a mean-field microkinetic model on RPBE//rev-vdW-DF2 (worse than guessing on published processes) predicts that thermal-mode ALD W on W(110) (precursor: WCl6, co-reactant: B2H6) (doses: 10 Pa for 2 s then 100 Pa for 10 s, with 5 s purges) (remark: this model missed its lab check; self-limited growth) has a net areal density of W atoms added per cycle at 200 °C of 2.0 atoms/nm², a net areal density of W atoms added per cycle at 300 °C of 11 atoms/nm² and a net areal density of W atoms added per cycle at 400 °C of 13 atoms/nm².